DFT results

crystal & case & functional & remark & areal density of contacts from the film's Sc to the electrode's Mo [per nm²] & shortest length of contacts from the film's Sc to the electrode's Mo [Å] & mean length of contacts from the film's Sc to the electrode's Mo [Å] \\
\hline
a shorted capacitor of wurtzite Al0.67Sc0.33N (0001) between Mo(110) electrodes & 8 cation planes thick, ordered alloy with zigzag chains of the rarer cation, bcc Mo strained to fit the film, single domain, with 1/3 F added for each outermost cation at its top interface, polarized away from the top interface, at the interface that the polarization points away from & r2SCAN+rVV10 & not checked against measurements; an interface reacted & 14.5 & 2.86 & 3.25 \\